Compound & Theory & Remark & Result \\
\hline
Ga₀.₂₅In₀.₇₅P/GaP₀.₁₂₅As₀.₈₇₅, strained to GaAs (001) & HSE06 with spin–orbit coupling & - & conduction band offset ΔE_c (positive if lower in Ga0.25In0.75P) 0.119 eV; valence band offset ΔE_v (positive if lower in GaP0.125As0.875) -0.333 eV; theoretical energy gap of Ga0.25In0.75P 1.615 eV; theoretical energy gap of GaP0.125As0.875 1.401 eV \\
amorphous Ta₀.₈Mg₀.₂O₁.₆N₀.₄ in contact with GaN & r2SCAN with hybrid band edges & a learned potential made the glass & ΔE_v (barrier for holes) 0.421 eV \\
F4̄3m ZnS(100)/I4̄2d ZnSiAs₂(100), coincidence cell 3 & r2SCAN+rVV10 with HSE06 band edges & not checked against measurements & valence band offset ΔE_v (positive if lower in ZnSiAs₂) -1.10 eV; conduction band offset ΔE_c (positive if lower in ZnSiAs₂) 0.61 eV \\
P6/mmm YGa2(10-11) on Cmcm Y3Ge4(001) & r2SCAN+rVV10 & - & W_sep 2.46 J m⁻²; shortest interatomic distance across the interface 2.48 Å; contact potential difference Φ(YGa₂) − Φ(Y₃Ge₄) 1.19 eV \\
Pt₂Ge/GaSb(001) Schottky junction & r2SCAN with HSE06 band edges & this method failed a lab check: a barrier's change between two contacts on one III–V crystal; this method failed a lab check: a barrier's change between two nitrides or other such compounds on Si or Ge & Schottky barrier Φ_n 0.42 eV; Schottky barrier Φ_p 0.11 eV \\
PtGe/β-Ga₂O₃(001) Schottky junction & r2SCAN & - & interface energy 1.23 J m⁻² \\
NbC/CdSe(0001̄) Schottky junction & r2SCAN & - & interface energy 0.09 J m⁻² \\
Cr(110)–B-terminated ScB₂(112̄1) (aluminium diboride structure) interface & r2SCAN+rVV10 & - & W_sep 4.52 J m⁻²; interfacial work of adhesion (bounded above by 2γ of the metal) 4.52 J m⁻²; wetting angle 64 degrees; interface distance d_int 1.55 Å \\
a-SiO₂/mostly crystalline HfO₂ interface with a 75/25 Zr/La mixed-oxide layer & r2SCAN with HSE06's opening & a learned potential made the glass & theoretical band gap E_g of the slab 5.075 eV \\
NiGa/InGaAs₂(001) Schottky junction & r2SCAN & - & interface energy 0.88 J m⁻² \\
YIn/ZnO(0001) Schottky junction & r2SCAN & - & interface energy -4.86 J m⁻² \\
P4/nmm NaMgAs(001)/F4̄3m ScPdSb(110) & r2SCAN+rVV10 with HSE06 band edges & - & valence band offset ΔE_v (positive if lower in ScPdSb) -1.14 eV; conduction band offset ΔE_c (positive if lower in ScPdSb) 0.21 eV \\
Ta/GaP(110) Schottky junction & r2SCAN with HSE06 band edges & this method failed a lab check: a barrier's change between two contacts on one III–V crystal; this method failed a lab check: a barrier's change between two nitrides or other such compounds on Si or Ge & Schottky barrier Φ_n 1.45 eV; Schottky barrier Φ_p 0.78 eV \\
GaAs/GaP₀.₁₂₅As₀.₈₇₅, strained to GaAs (110) & HSE06 with spin–orbit coupling & - & conduction band offset ΔE_c (positive if lower in GaAs) 0.047 eV; valence band offset ΔE_v (positive if lower in GaP0.125As0.875) 0.035 eV; theoretical energy gap of GaAs 1.304 eV; theoretical energy gap of GaP0.125As0.875 1.387 eV \\
amorphous ZrO₂ with a crystalline MoZrC₂ overlayer, with 4.5 interfacial O atoms per nm² & r2SCAN & a learned potential made the glass & vacuum work function of the separated metal slab 5.066 eV \\
P6/mmm La₁₀Si₈O₃(101̄0)/C2/c SnNb₂O₆(100) & r2SCAN+rVV10 & this method failed a lab check: work of separation & W_sep 2.53 J m⁻² \\